Simulation summary

With r²SCAN, we obtain for beta-PtO2 (Pnnm) (temperature: 600, doping: 21) a two-signed Seebeck coefficient at 600 K of 85 μV K⁻¹. With r²SCAN, we obtain for rhombohedral Sb<sub>2</sub>Te<sub>3</sub> (temperature: 600, doping: 21) a two-signed Seebeck coefficient at 600 K of 0 μV K⁻¹.